First-principles data

HSE06 gives AuCsS₃ in C2/c a computed smallest direct gap of 3.037 eV.

PBEsol predicts that CsLi₂NaSe₂ in P4mm has an energy of formation of -1.16 eV/atom.

MACE-MPA-0 (machine-learned potential) predicts that SSbV₂ in R3m (remark: without LO-TO splitting) has a top optical phonon of 354 cm-1.

rVV10 gives Ga₃S₂SeTe₃Tl₃ in P1 (at p = 3 GPa) a volume of 25.8 Å³/atom.